First-principles data

harmonic transition-state theory on rev-vdW-DF2 predicts that (CH3)3CNH2* → CH3C(CH2)(CH3)NH2* + H* on Ru(0001) precovered with 7.9 CO/nm² (lateral cell area: 1.02 nm²) (remark: this method missed its lab check on clean surfaces' barriers; any barrier to entering the layer is left out; may be too fast, as any rise to the separated fragments isn't counted) has a log10 of the reaction probability per collision from the gas (300 °C, if the layer doesn't block it) of 0.0.
harmonic transition-state theory on optB88-vdW//rev-vdW-DF2 gives the reaction H2* → 2 H* on Al-terminated γ-TiAl(110) precovered with 10.2 CH3 per nm² (lateral cell area: 1.37 nm²) (remark: the same calculation in rev-vdW-DF2 missed its lab check on clean surfaces' barriers; the layer has a lower arrangement that the search missed; the surface itself rearranges; counts from the reactant's rearranged layer; may include a further rebuilding of the surface) a log10 of the reaction probability per collision from the gas (300 °C, if the layer doesn't block it) of -12.8.
harmonic transition-state theory on rev-vdW-DF2 gives the reaction H2* → 2 H* on Al-terminated Al3Ta(110) precovered with 10.0 C per nm² (1.4 nm² cell) (remark: this method missed its lab check on clean surfaces' barriers; the surface itself rearranges; counts from the reactant's rearranged layer; may include a further rebuilding of the surface; a lower path may have been missed) a log10 of the reaction probability per collision from the gas (300 °C, if the layer doesn't block it) of -4.7.
harmonic transition-state theory on RPBE//rev-vdW-DF2 gives SiH2I2* → SiH2I* + I* on Si-terminated IrSi(011) (b < a < c) with 7.6 Si nm⁻² preadsorbed (lateral cell area: 1.57 nm²) (remark: DFT didn't follow the whole path) a log10 of the reaction probability per collision from the gas (300 °C) of -9.3.
harmonic transition-state theory on rev-vdW-DF2 predicts that the splitting of surface-bound AlCl3 into adsorbed AlCl2 and one chlorine adatom on the aluminum-terminated (110) face of Al3Ti precovered with 8.6 bromine atoms per square nanometer (lateral cell area: 1.4 nm²) (remark: this method missed its lab check on clean surfaces' barriers; the layer has a lower arrangement that the search missed; the surface itself rearranges; the layer rearranges into a higher form than its reference, and a lower one may exist; may include a further rebuilding of the surface; only an estimate, as no saddle converged; may be too fast, as any rise to the separated fragments isn't counted) has a log10 of the reaction probability per collision from the gas (300 °C, if the layer doesn't block it) of -8.2.
harmonic transition-state theory on optB88-vdW//rev-vdW-DF2 predicts that the reaction N2H4* → 2 NH2* on Mo(321) precovered with 7.2 Cl per nm² (1.11 nm² cell) (remark: the same calculation in rev-vdW-DF2 missed its lab check on clean surfaces' barriers; any barrier to entering the layer is left out) has a log10 of the reaction probability per collision from the gas (300 °C, if the layer doesn't block it) of 0.0.
harmonic transition-state theory on RPBE//rev-vdW-DF2 gives the reaction Ir(C2H4)2(Cp)* → Ir(C2H4)(Cp)* + C2H4* on Ir(111) precovered with 7.4 O per nm² (lateral cell area: 1.61 nm²) (remark: the barrier may be far too high, as the path may not begin at the reactant's lowest pose; any barrier to entering the layer is left out; DFT didn't follow the whole path; may be too fast, as any rise to the separated fragments isn't counted) a log10 of the reaction probability per collision from the gas (300 °C, if the layer doesn't block it) of -21.1.
harmonic transition-state theory on optB88-vdW//rev-vdW-DF2 gives the reaction Ni(iPr-dad)2* → Ni(CH3CH(CH3)NCHCHNC(CH3)CH3)(iPr-dad)* + H* on Ni/Si-terminated NiSi(111) precovered with 3.9 Cl per nm² (1.54 nm² cell, iPr-dad: 1,4-diisopropyl-1,4-diazabutadiene) (remark: the same calculation in rev-vdW-DF2 missed its lab check on clean surfaces' barriers; the layer rearranges into a higher form than its reference, and a lower one may exist; the search may have missed a lower arrangement of the layer; any barrier to entering the layer is left out; may be too fast, as any rise to the separated fragments isn't counted) a log10 of the reaction probability per collision from the gas (300 °C, if the layer doesn't block it) of 0.0.
harmonic transition-state theory on RPBE//rev-vdW-DF2 predicts that the reaction Al(CH3)2Cl* → Al(CH3)Cl* + CH3* on Al/Ni-terminated NiAl(110) precovered with 3.0 Me-amd per nm² (1.64 nm² cell, Me-amd: N,N'-dimethylacetamidinate) (remark: any barrier to entering the layer is left out; may be too fast, as any rise to the separated fragments isn't counted) has a log10 of the reaction probability per collision from the gas (300 °C, if the layer doesn't block it) of -34.3.
harmonic transition-state theory on optB88-vdW//rev-vdW-DF2 predicts that HCOOH* → HCOO* + H* on Rh(111) precovered with 3.0 CH2CHCH2/nm² (lateral cell area: 1.01 nm²) (remark: the same calculation in rev-vdW-DF2 missed its lab check on clean surfaces' barriers; any barrier to entering the layer is left out) has a log10 of the reaction probability per collision from the gas (300 °C, if the layer doesn't block it) of 0.0.
harmonic transition-state theory on rev-vdW-DF2 gives the reaction Co(CO)4* → Co(CO)3* + CO* on Al/Co-terminated CoAl(110) precovered with 4.4 CO per nm² (0.91 nm² cell) (remark: this method missed its lab check on clean surfaces' barriers; no saddle, as the path falls straight to the products; may be too fast, as any rise to the separated fragments isn't counted) a log10 of the reaction probability per collision from the gas (300 °C, if the layer doesn't block it) of 0.0.
harmonic transition-state theory on optB88-vdW//rev-vdW-DF2 gives SiHCl3(ads) → SiHCl2(ads) + Cl(ads) on tetragonal MoSi2(112) (Si termination, Si precoverage 16.9 nm⁻²) (lateral cell area: 1.24 nm²) (remark: the same calculation in rev-vdW-DF2 missed its lab check on clean surfaces' barriers; the layer has a lower arrangement that the search missed; the surface itself rearranges; counts from the reactant's rearranged layer; the top may be too high, as its layer is in a higher form than the reactant's) a log10 of the reaction probability per collision from the gas (300 °C) of -4.8.
harmonic transition-state theory on RPBE//rev-vdW-DF2 gives the splitting of surface-bound NbCl5 into adsorbed NbCl4 and one chlorine adatom on the silicon-terminated (10-12) face of NbSi2 precovered with 5.2 iodine atoms per square nanometer (lateral cell area: 1.53 nm²) (remark: any barrier to entering the layer is left out; only an estimate, as no saddle converged; may be too fast, as any rise to the separated fragments isn't counted) a log10 of the reaction probability per collision from the gas (300 °C, if the layer doesn't block it) of -10.6.
harmonic transition-state theory on RPBE//rev-vdW-DF2 gives the dissociation of adsorbed SiH2Cl2 into adsorbed SiH2Cl and Cl on CH2CHCH2-precovered Co/Si-terminated CoSi(100) (3.4 CH2CHCH2/nm²) (lateral cell area: 1.17 nm²) (remark: the saddle has no imaginary mode on a rigid slab; the layer rearranges into a higher form than its reference, and a lower one may exist) a log10 of the reaction probability per collision from the gas (300 °C, if the layer doesn't block it) of -14.4.
harmonic transition-state theory on rev-vdW-DF2 gives Si2H6* → SiH3SiH2* + H* on the Si-terminated Mo3Si(110) surface with 3.0 CO/nm² preadsorbed (lateral cell area: 1.35 nm²) (remark: this method missed its lab check on clean surfaces' barriers; the saddle has no imaginary mode on a rigid slab) a log10 of the reaction probability per collision from the gas (300 °C, if the layer doesn't block it) of 0.0.
harmonic transition-state theory on rev-vdW-DF2 predicts that the reaction SiH2Cl2* → SiHCl2* + H* on Si-terminated NiSi2(111) precovered with 5.2 CH2CHCH2 per nm² (1.15 nm² cell) (remark: this method missed its lab check on clean surfaces' barriers; the layer has a lower arrangement that the search missed; the barrier may be too high, as the path starts above the reactants' lowest state; the surface itself rearranges; the layer rearranges into a higher form than its reference, and a lower one may exist; the search may have missed a lower arrangement of the layer) has a log10 of the reaction probability per collision from the gas (300 °C, if the layer doesn't block it) of -16.3.
harmonic transition-state theory on r2SCAN+rVV10//rev-vdW-DF2 gives the reaction RhF6* → RhF5* + F* on Si-terminated MnP-type RhSi(011) (axes b < a < c) precovered with 7.6 Cl per nm² (1.58 nm² cell) (remark: the same calculation in rev-vdW-DF2 missed its lab check on clean surfaces' barriers; the layer rearranges into a higher form than its reference, and a lower one may exist; any barrier to entering the layer is left out; may be too fast, as any rise to the separated fragments isn't counted) a log10 of the reaction probability per collision from the gas (300 °C, if the layer doesn't block it) of 0.0.
harmonic transition-state theory on rev-vdW-DF2 predicts that SiH3Cl* → SiH2Cl* + H* on the Si-terminated TaSi2(10-12) surface with 7.9 CH3O/nm² preadsorbed (lateral cell area: 1.53 nm²) (remark: this method missed its lab check on clean surfaces' barriers; the layer has a lower arrangement that the search missed; the saddle has no imaginary mode on a rigid slab; the surface itself rearranges; the search may have missed a lower arrangement of the layer; may include a further rebuilding of the surface; any barrier to entering the layer is left out; the saddle is mainly another motion than the bond's breaking) has a log10 of the reaction probability per collision from the gas (300 °C, if the layer doesn't block it) of -4.3.
harmonic transition-state theory on rev-vdW-DF2 predicts that the reaction H2* → 2 H* on Si-terminated tetragonal WSi2(112) precovered with 12.1 O per nm² (1.24 nm² cell) (remark: this method missed its lab check on clean surfaces' barriers; the barrier may be too high, as the path starts above the reactants' lowest state; the surface itself rearranges; the layer rearranges into a higher form than its reference, and a lower one may exist; may include a further rebuilding of the surface) has a log10 of the reaction probability per collision from the gas (300 °C, if the layer doesn't block it) of -9.3.
harmonic transition-state theory on RPBE//rev-vdW-DF2 gives the reaction Sc(Me-amd)Cp2* → Sc(CH3NC(CH3)NCH2)Cp2* + H* on Al/Sc-terminated Al3Sc(111) precovered with 15.3 Al per nm² (2.03 nm² cell, Me-amd: N,N'-dimethylacetamidinate) (remark: the surface itself rearranges; the layer rearranges into a higher form than its reference, and a lower one may exist; only an estimate, as no saddle converged; may be too fast, as any rise to the separated fragments isn't counted) a log10 of the reaction probability per collision from the gas (300 °C) of -21.3.
harmonic transition-state theory on rev-vdW-DF2 gives the Si2Cl6* → SiCl2SiCl3* + Cl* step on CoSi2(111) with Si termination and 8.1 Cl per nm² preadsorbed (lateral cell area: 1.12 nm²) (remark: this method missed its lab check on clean surfaces' barriers; the saddle has no imaginary mode on a rigid slab; the surface itself rearranges; the layer rearranges into a higher form than its reference, and a lower one may exist; the saddle is mainly another motion than the bond's breaking; may be too fast, as any rise to the separated fragments isn't counted) a log10 of the reaction probability per collision from the gas (300 °C, if the layer doesn't block it) of -35.5.